Formula & Space group & Case & Theory & D(E) averaged from about 0.4 eV below to about 0.4 eV above E$_{F}$ [states/eV per atom] & Spin polarization P close to the Fermi level [%] & Total magnetization of the cell [μ_B] & Highest spin moment of any atom [μ_B] \\
\hline
MgRh4ZnGa2 & P4/mmm & Co substituting for Zn, 1 in 4 & r2SCAN+rVV10 & 0.335 & -13.82 & 3.165 & 2.350 \\